[GGA-PBE] rhombohedral thallium antimony telluride(11-20) slab (R-3m), 9.0 Å film: electron affinity = 3.70 eV
[GGA-PBEsol] zinc-blende GeSi(110) slab, 9.8 Å film, hydrogen-capped: ionization energy = 4.49 eV
[r²SCAN] As2GaIn, (100)-cut slab, about 12 Å thick ({11-20} on the underlying hexagonal axes), with Sb for the outermost As: electron affinity = 3.78 eV
[LDA] TiNiSi (P-62m) (remark: doubtful: it includes the strain energy of another functional's geometry): formation energy = -0.73 eV per atom